DFT results

crystal, space group, system, method, result
hexagonal Gd6PtAu2, No. 189, -, PBE, crystal density 10.48 g/cm3; energy above the lowest-energy combination of other phases 59 meV/atom; atomization energy per atom 4.39 eV/atom; DOS(EF) 1.46 per eV per atom
UCuGa, P63mc, -, r2SCAN, crystal density 10.69 g/cm3; energy above the lowest-energy combination of other phases 50 meV/atom; atomization energy per atom 4.24 eV/atom; DOS(EF) 0.19 per eV per atom
monoclinic K2MgB3P5, No. 4, -, r2SCAN+rVV10, crystal density 2.40 g/cm3; atomization energy per atom 4.16 eV/atom
rhombohedral KCd4As3, No. 166, -, PBE, crystal density 5.41 g/cm3; energy above the lowest-energy combination of other phases -24 meV/atom; atomization energy per atom 1.85 eV/atom; DOS(EF) 0.032 per eV per atom
monoclinic ZrSe3 (zirconium triselenide), No. 11, -, r2SCAN+rVV10, crystal density 5.66 g/cm3; energy above the lowest-energy combination of other phases -62 meV/atom; atomization energy per atom 4.76 eV/atom
orthorhombic MnFe2Se4, No. 23, -, r2SCAN, crystal density 4.48 g/cm3; atomization energy per atom 3.77 eV/atom
tetragonal AlV2BO8, No. 82, -, r2SCAN, crystal density 2.21 g/cm3; energy above the lowest-energy combination of other phases 32 meV/atom; atomization energy per atom 6.11 eV/atom
trigonal VTcCl6, No. 162, -, r2SCAN+U+rVV10, crystal density 3.00 g/cm3
hexagonal Mg2Ni3Be, No. 194, -, r2SCAN, crystal density 5.26 g/cm3; energy above the lowest-energy combination of other phases 31 meV/atom; atomization energy per atom 3.75 eV/atom; DOS(EF) 0.51 per eV per atom
rhombohedral Rb2ScSbS4, No. 166, -, r2SCAN+rVV10, crystal density 3.79 g/cm3; energy above the lowest-energy combination of other phases 55 meV/atom; atomization energy per atom 4.02 eV/atom
orthorhombic WReOsB, No. 36, -, r2SCAN, crystal density 19.03 g/cm3; energy above the lowest-energy combination of other phases 75 meV/atom; atomization energy per atom 7.62 eV/atom; DOS(EF) 0.57 per eV per atom
rhombohedral Bi2MgTe4, No. 166, -, r2SCAN+rVV10, crystal density 6.86 g/cm3; energy above the lowest-energy combination of other phases 12 meV/atom; atomization energy per atom 2.89 eV/atom
monoclinic CoSiSe, No. 14, -, r2SCAN, crystal density 6.21 g/cm3; energy above the lowest-energy combination of other phases 216 meV/atom; atomization energy per atom 4.22 eV/atom
orthorhombic Ta3VTe2, No. 51, no spin, r2SCAN+rVV10, crystal density 11.26 g/cm3; atomization energy per atom 6.01 eV/atom; DOS(EF) 0.841 per eV per atom
Rh2IrPt, P-3m1, -, r2SCAN, crystal density 17.26 g/cm3; atomization energy per atom 5.92 eV/atom; DOS(EF) 1.183 per eV per atom
tetragonal Ag2BrCl, No. 123, -, r2SCAN+rVV10, crystal density 6.18 g/cm3; energy above the lowest-energy combination of other phases 7 meV/atom; atomization energy per atom 2.83 eV/atom